With r2SCAN+U, we obtain for Eu3FeO6 (Cmc21) a mean atomic volume of 14.1 Å³/atom.
Calculations on monoclinic Cu2O4Y (C2/c) with r2SCAN+U yield a mean atomic volume of 10.9 Å³/atom.
With r2SCAN meta-GGA, we obtain for trigonal AgGaK3Mg4S9Se3Y3 (P3) a mean atomic volume of 25.1 Å³/atom.
Calculations on monoclinic AlBeO5ScZn (Pc) with r2SCAN meta-GGA yield a mean atomic volume of 9.9 Å³/atom.
Calculations on orthorhombic Pt5Zn3 (Cmmm) with r2SCAN meta-GGA yield a mean atomic volume of 14.5 Å³/atom.
With r2SCAN meta-GGA, we obtain for hexagonal Al2CaZn3 (P6/mmm) a mean atomic volume of 18.1 Å³/atom.
Calculations on hexagonal C8Sc (P6/mmm) with r2SCAN meta-GGA yield a mean atomic volume of 9.4 Å³/atom.
Calculations on rhombohedral B4H2N2Sc5 (R-3m) with r2SCAN meta-GGA yield a mean atomic volume of 10.2 Å³/atom.